We ran r2SCAN+rVV10 on a vacuum-separated HfO2 (100) slab containing 6 cation planes and constructed from the non-centrosymmetric orthorhombic structure (space group Pca2_1) (polar axis c, 1×2 cell, bare, doped with 1 Al for Hf and 1 F for O per 51 Å² cell, dopants in the middle layers) (remark: not checked against measurements; the doped film is only metastable) and found that its shortest interatomic distance between Al and F is 1.96 Å and its mean bond-vector change far from the dopant atoms is 0.14 Å.